Simulation summary

Q: What does HSE give for hydrogen interstitial close to the amorphous Al2O3/amorphous Si3N4 interface (2.3 Å from interface 2 in a-Si3N4, bonded to 1 N for q = +1 and to 1 Si for q = -1) (remark: one site in one model; shallow levels aren't counted)?
A: The equilibrium charge state for EF = E_VBM of a-Si3N4 is 1 e and the q at EF = E_CBM of amorphous Si3N4 is -1 e.

Task: estimate the B3LYP-D4/C-PCM result for wet-etch acid hydrolysis of the Si-C bond of Si(OH)3-CF3 by H3O⁺ in water (cluster model of a low-κ film as made or after plasma) (associative pathway, 3 additional explicit waters, etchant concentration 1 mol/L) (remark: this method missed its lab check; probably too high, as the hydronium must stay beside the bond).
Answer: Gibbs free energy at 25 °C of the upper point relative to the lower point (points taken from the ωB97M-V barrier) 154.0 kJ mol⁻¹

Q: What does r2SCAN molecular dynamics give for one impact of a neutral 50 eV Ar atom on bare Cu(111) (incident at 55° from the normal, on a line that passes 1.03 Å from Cu at the top and 1.82 Å from Cu at the top, slab at 0 K, depths below the host's highest atom, negative above it) (remark: one trajectory, not a mean)?
A: The projectile depth at 100.5 fs is -4.32 Å.

Q: What does r2SCAN on HSE06 geometries give for B on N's site in h-BN in P63/mmc (at the measured lattice, charge -1, spin 1/2, about C3v symmetry, nucleus: B with 3 N at 1.46 Å, 2.93 Å from the atom with the most spin, mean of 3 alike)?
A: The ¹¹B quadrupolar coupling constant CQ is 3.74 MHz and the ∫(ρ↑ − ρ↓) dV over the atom's Voronoi cell is 0.014 electrons.

Q: What does harmonic transition-state theory on RPBE//rev-vdW-DF2 give for Ru(C6H6)(chd)* → Ru(cyclo[CCHCHCHCHCH])(chd)* + H* on Ru(10-15) with 5.9 CO/nm² preadsorbed (1.69 nm² cell, chd: 1,3-cyclohexadiene) (remark: an adsorbate's ring lies on the surface, and has nearly left its metal; may be too fast, as any rise to the separated fragments isn't counted)?
A: The log₁₀ of the forward rate constant kf (s⁻¹) at 200 °C is 8.2, the log₁₀ of the forward rate constant kf (s⁻¹) at 300 °C is 9.1 and the log₁₀ of the forward rate constant kf (s⁻¹) at 400 °C is 9.7.

Task: estimate the PBEsol on rescaled r2SCAN geometries result for helium trapped by the silicon vacancy in orthorhombic RhSi (rhodium silicide) in Pnma, no. 62 (He adjacent to 4 Rh, incl. Si vacancy formation, μ_He from He(g), μ_Si from pure Si) (remark: not checked against measurements).
Answer: solution energy without ZPE correction 4.62 eV and solution energy including r2SCAN zero-point energy 4.69 eV

Task: estimate the r2SCAN on r2SCAN+rVV10 geometries result for a Si atom (in Cl3Si; bonded to 3 Cl, and to O of the surface) of reacted SiCl4 (split into Cl3Si (on Hf and O) and Cl (on Hf)) on fluorinated monoclinic HfO2(001), with 7.6 bridging F per nm² (coverage 0.95 per nm²) (remark: one of several forms of this termination; the surface is metastable, as it has a lower form; other products may be lower).
Answer: ground-state q_Bader(Si) 2.98 e, net Bader charge of the core-ionized silicon atom, core-hole charge included 2.59 e and adsorbate Bader electron gain in the core-hole state (overstates charge transfer) 0.30

Q: What does HSE give for the oxygen vacancy near the interface between amorphous Al2O3 and ZnO(11-20) (4.2 Å from interface 2 in a-Al2O3, coordinated by 3 Al) (remark: one site in one model; one charge is only metastable; not converged with the cell's size; a lower structure may be missing; this method missed its lab check; includes rebonding)?
A: The configuration coordinate displacement ΔQ for the +2/0 transition is 18.7 amu^½ Å.

Q: What does RPBE give for VN in Fm-3m (in shear on (111) along [11-2], other stresses relaxed) (remark: in r2SCAN the structure is unstable, or nearly so, even before it's strained)?
A: The true shear stress at a shear strain of 21% is 24.9 GPa, the true shear stress at a shear strain of 24.5% is 28.8 GPa, the true shear stress at a shear strain of 28% is 32.3 GPa, the true shear stress at a shear strain of 31.5% is 35.2 GPa, the true shear stress at a shear strain of 35% is 37.6 GPa and the true shear stress at a shear strain of 38.5% is 39.5 GPa.

Q: What does GGA-PBEsol give for Sn randomly substituted for Rh in cubic Rh (rhodium metal) in Fm-3m, no. 225 (c = 12.0/100 per lattice site)?
A: The N(EF) is 1.2 states/(eV atom).

Task: estimate the TASK result for a missing oxygen atom near the interface of o-HfO2(100) on a-Al2O3 (0.1 Å from interface 2 in a-Al2O3, coordinated by 2 Al and 2 Hf) (remark: one site in one model; the same calculation in HSE06 missed its lab check).
Answer: E(0/-1) − Ev, orthorhombic HfO2 4.96 eV and E(-1/-2) − Ev, orthorhombic HfO2 5.37 eV

Q: What does r²SCAN give for Tc on the Zr site (Tc_Zr) in monoclinic zirconium dioxide in P2_1/c, no. 14 (spin state with total moment 1 μB for defect charge -4 and 0 μB for defect charge -5) (remark: one charge is never the lowest (negative U))?
A: The configuration coordinate displacement ΔQ for the -4/-5 transition is 1.82 amu^½ Å and the peak atomic displacement for the -4/-5 charge-state pair is 0.13 Å.

Q: What does r²SCAN give for a Zn atom (bonded to 4 O; to 5 O without the defect; 2.26 Å from the defect) at an O vacancy with one H 6.0 Å away (charge -1; as H on metal; the missing O was bonded to 1 In and 2 Ga; the metals nearest to the vacant site are In at 2.0 Å, Zn at 2.3 Å, Ga at 2.5 Å, Ga at 3.0 Å and In at 3.1 Å) in amorphous In-Ga-Zn oxide (In:Ga:Zn = 2:3:1) (remark: not checked against measurements; a learned potential made the glass; it may ionize in a larger cell; metals trap two of the electrons, and in HSE06 such forms are almost never as stable as charge +1; without the cell's charged background, about 0.2 eV higher per unit of positive charge; with the core hole its sign may differ)?
A: The initial-state chemical shift of the Zn 1s binding energy from its mean in the defect-free film is -0.32 eV and the Zn 1s BE shift (initial state only, same atom, defective minus pristine) is 0.28 eV.

Q: What does r²SCAN give for the recoil ejection of SiH from the surface of (100) silicon substrate, originally bare with buckled dimers in a p(2×2) pattern, that has taken up 1.7 × 10¹⁴ H atoms cm⁻² (center-of-mass impulse on SiH along the outward normal, with its Si atom 1.38 Å below the highest atom and 3 Si-Si bonds to the substrate, cell area 1.18 nm², T = 0 K) (remark: this method missed its lab check on differences between elements' cohesive energies)?
A: The energy required to fully detach neutral SiH without re-optimisation of either fragment is 6.89 eV.

Q: What does LAK on r2SCAN geometries give for an O atom (bonded to 2 In and 2 Zn at 1.92 to 2.58 Å) in a-InZnO (In:Zn = 1:2) (sample 4, generated by quenching, no defect introduced) (remark: such values missed their lab check; a learned potential made the glass)?
A: The ¹⁷O quadrupolar coupling constant C_Q is 3.01 MHz.

Task: estimate the PW6B95-D3(BJ)//ωB97X-D3(BJ) result for the gas-phase protolysis W(OH)2Cl3 + H2O → W(OH)3Cl2 + HCl (remark: the same calculation in ωB97M-V missed its lab check on transition metals' reaction enthalpies; strong spin-orbit coupling is left out).
Answer: enthalpy change from reactants to products at 298 K 10.1 kJ mol⁻¹

Task: estimate the GGA-PBEsol result for adsorbed Mg cluster of size n = 4 on Ag(111) (non-reacted adsorption configuration) (remark: the same calculation in r2SCAN+rVV10 missed its lab check).
Answer: heaped or upright minus flat-lying energy difference 0.79 eV

Q: What does r²SCAN give for ZnSe (F-43m) with Li on 3.12% of the Zn sites (6.9×10²⁰ cm⁻³) (periodic array of neutral dopants, at the undoped r2SCAN lattice, no spin-orbit coupling) (remark: the same calculation in HSE06 missed its lab check)?
A: The theoretical bandgap shift of the undoped host with the same number of holes and a uniform compensating background is 0.019 eV, the optical band gap widening (undoped host, same hole concentration, jellium background) is 0.290 eV, the optical effective mass m*_opt of the dopant-free host with as many holes and a uniform neutralizing background is 0.698 mₑ and the unscreened plasma frequency ħω_p (undoped host, same hole density, compensating jellium) is 1.16 eV.

Q: What does TASK on r2SCAN geometries give for Sn-doped GaN (P63mc, 2.78% of N sites substituted, 1.2×10²¹ cm⁻³) (without spin-orbit coupling, periodic arrangement of neutral dopant atoms, undoped bulk r2SCAN cell dimensions) (remark: not checked against measurements)?
A: The shift of the valence band maximum on doping, referenced to the host atomic cores is -0.115 eV, the fraction of spectral weight preserved at the valence band edge is 80 %, the Sn contribution to the valence band maximum is 0.6 %, the minority-spin VBM minus majority-spin VBM is 0.015 eV, the ΔE_CBM (doped minus undoped, host cores aligned) is 0.054 eV and the unfolded spectral weight of the conduction band minimum is 91 %.

Task: estimate the LAK on r2SCAN geometries result for the O atom (of those within 4 Å) whose 1s level changes most at an O vacancy holding one H (charge -1; with two electrons trapped on metals) in a-InGaO (In:Ga = 2:1) (remark: such values missed their lab check; a learned potential made the glass; most sites may ionize in a larger cell; some sites aren't minima in HSE06; some sites include a lasting rearrangement of the glass; most sites are probably less stable than at charge +1).
Answer: absolute value of C_Q(¹⁷O), averaged over 23 sites 3.70 MHz, ¹⁷O C_Q magnitude (min of 23 sites) 1.67 MHz, ¹⁷O C_Q magnitude (max of 23 sites) 5.10 MHz, ¹⁷O NQCC (C_Q) magnitude scatter (1σ, N = 23 sites) 1.18 MHz, 7-site mean of the magnitude of C_Q = eQV_zz/h for O-17 bound to 2 In and 1 Ga 4.18 MHz and 3-site mean of the magnitude of C_Q = eQV_zz/h for O-17 bound to 2 In and 2 Ga 3.57 MHz

Q: What does r2SCAN with a full core hole give for an O atom (neighbours Zn at 1.96 Å (which has 4 O), Zn at 2.05 Å (4 O), Zn at 2.09 Å (4 O), In at 2.16 Å (6 O)) in amorphous In-Zn oxide (In:Zn = 1:3) (defect-free, quenched sample 6, 1 eV broadening, energy scale calibrated to ZnO's measured peak) (remark: such values missed their lab check; a learned potential made the glass)?
A: The oxygen K-edge XAS onset (0.25 Mb cross-section threshold) is 531.81 eV, the O K-edge XAS centroid (528–548 eV) is 538.43 eV, the position of the 1st of 3 absorption peaks at the O K edge is 534.9 eV, the energy of the 2nd of 3 peaks in the O K-edge XANES is 538.9 eV and the oxygen K-edge NEXAFS peak position (3rd peak out of 3) is 542.7 eV.

Q: What does RPBE give for hexagonal ZrB2 (zirconium diboride) in P6/mmm, no. 191 (AlB2 structure, under uniaxial tensile stress along [2-1-10]) (remark: past the first instability in r2SCAN)?
A: The σ_true (tension, ε = 12.5%) is 43.9 GPa, the σ_true (tension, ε = 15%) is 48.6 GPa, the σ_true (tension, ε = 17.5%) is 51.9 GPa, the σ_true (tension, ε = 20%) is 54.3 GPa, the σ_true (tension, ε = 22.5%) is 55.6 GPa and the σ_true (tension, ε = 25%) is 56.1 GPa.

Task: estimate the r2SCAN+rVV10 result for the band of the skeletal bend at Al bonded to four O (the lower in wavenumber of 2 such; 4 modes per cell) at the reacting site after the step O-AlMe(OiPr)* + H2O → O-Al(OH)(OiPr)* + CH4 (earlier: AlMe2(OiPr) monomer binds at O-H and loses Me as CH4) on a-InGaZnO4 with 6.9 surface OH sites per nm² (1.2 nm² supercell) (remark: such values missed their lab check in r2SCAN+rVV10; one small patch, and a learned potential made the glass; the product may have lower forms).
Answer: intensity-weighted mean harmonic frequency 447 cm-1 and harmonic band position after H → D exchange 415 cm-1

Q: What does HSE06 on r2SCAN geometries give for an interstitial Rh atom in organosilicate glass (SiCOH) with one methyl per three Si atoms (q = 0, average of the lowest-energy sites of the cells) (remark: not checked against measurements; the glass is a bond-switching model)?
A: The solution energy relative to a free Rh atom is -1.64 eV.

Task: estimate the r2SCAN+rVV10 result for Eu-doped, O-deficient tetragonal HfO2 (P42/nmc) with Eu on 18.8% of cation sites and compensating vacancies on 4.69% of O sites (fully relaxed, single Hf26Eu6O61 SQS) (remark: not checked against measurements; the tetragonal cell is distorted, and is tetragonal only on average; nearer to cubic than to tetragonal).
Answer: shortest axis of the pseudocubic unit cell 5.134 Å, intermediate edge length of the pseudocubic cell 5.140 Å and largest pseudocubic lattice parameter 5.155 Å

Task: estimate the rev-vdW-DF2 result for the reaction MoOI4* → MoI4* + O* on Si-terminated Mo5Si3(110) (remark: the barrier may be far too high, as the path may not begin at the reactant's lowest pose).
Answer: dTS(Mo-O), breaking bond 2.91 Å, abs(ν_imag) at the TS, rigid slab 77 cm-1, net charge on the adsorbate at the saddle point (Bader partitioning) -2.05 e and change in forward activation energy on including zero-point energy -0.02 eV

Q: What does r2SCAN+rVV10 give for the reaction H2S(g) → SH* + H* (dissociative adsorption; SH goes to the In atom and H to the Sb atom) at two bonded surface atoms (bare In and bare Sb) on clean InSb(110) (1.80 nm² cell) (remark: not checked against measurements)?
A: The precursor-state adsorption energy before reaction (negative = bound) is -0.70 eV, the overall reaction energy, from the separated reactants to the product is -0.29 eV and the reaction energy for the lowest-energy site found, from separated reactants to product is -0.58 eV.

Task: estimate the rev-vdW-DF2 result for the reaction 5 Ni(CH2CHCH2)Cp(g) + 13 Al(C2H5)3(g) → Ni5Al3(s) + 5 Al(C2H5)2Cp(g) + 5 Al(CH2CHCH2)(C2H5)2(g) + 19 C2H4(g) + 19/2 H2(g) (remark: this method missed its lab check, putting depositions too far uphill).
Answer: reaction energy without zero-point or thermal corrections 7.78 eV, Gibbs free energy change at 200 °C for gaseous reactants and products each at 1 bar -6.95 eV, Gibbs free energy change at 300 °C for gaseous reactants and products each at 1 bar -9.52 eV and Gibbs free energy change at 400 °C for gaseous reactants and products each at 1 bar -12.06 eV

Q: What does HSE06 on r2SCAN geometries give for an O atom (of a hydroxyl; neighbours In at 2.16 Å (which has 6 O), In at 2.22 Å (5 O), Zn at 2.28 Å (5 O); H at 0.964 Å; 0.96 Å from the defect) at interstitial H (charge +1; as a hydroxyl; nearest metals In at 2.7 Å, In at 2.8 Å, Zn at 2.8 Å, Zn at 2.8 Å and Ga at 3.1 Å) in amorphous In-Ga-Zn oxide (In:Ga:Zn = 2:1:3) (remark: such values missed their lab check; a learned potential made the glass; includes a lasting rearrangement of the glass)?
A: The ¹⁷O quadrupolar coupling constant C_Q is -6.82 MHz and the η (EFG) is 0.44.

Q: What does LDA on r2SCAN+rVV10 geometries give for a shorted capacitor of polar (Pca21) ZrO2 (001) between W(110) electrodes (8 cation planes thick, bcc W strained to fit the film, abrupt single-domain model, polarization counted from cubic fluorite, polarized from bottom to top, with one O moved from the film's outermost layer into the electrode at the bottom interface, one per 80 Å², neutral cell) (remark: the same calculation in r2SCAN+rVV10 missed its lab check)?
A: The energy to remove that O from the film and insert it into the electrode is 2.39 eV.

Q: What does RPBE//rev-vdW-DF2 give for the elementary step SiHCl3* → SiHCl2* + Cl* on tetragonal MoSi2(112) (Si termination) with N(CH3)2 pre-adsorbed at 4.0 per nm² (1.24 nm² surface supercell) (remark: the barrier may be too low, as DFT didn't follow the whole path)?
A: The activation barrier for the back reaction starting from separately adsorbed products is 0.42 eV and the transition-state energy referenced to the vapour-phase reactant is 1.57 eV.

Q: What does PBEsol on r2SCAN geometries give for La interstitial in a-Na2Si2O5 (energetically preferred site of each cell, arithmetic mean over cells) (remark: not checked against measurements; a learned potential made the glass; a charge between them is left out, as it didn't stay on the guest)?
A: The (3+/1+) CTL above the VBM is 2.60 eV.